BiSbS<sub>3</sub>, sheet, +0.8% biaxial strain in its plane
functional: DFT (PBE)
remark: doubtful
ionization energy: 6.07 eV